Calculated properties

Calculations on GdY2Sc3O6(O2)3 (No. 8) with DFT-r2SCAN yield a decomposition energy ΔE_d (compound minus competing phases) of 73 meV atom⁻¹ and a cohesion energy of 6.37 eV atom⁻¹.

Calculations on ordered Ga1.5Al0.5O3 (No. 148) with DFT-r2SCAN yield a high-frequency dielectric constant ε_∞ (r2SCAN) of 3.75.

Calculations on YSe2 (P4/nmm) with DFT-r2SCAN yield a bulk modulus of 82 GPa.

With DFT-r2SCAN, we obtain for the (10-11) surface plane of LaGd (No. 194) a vacuum work function of 3.04 eV.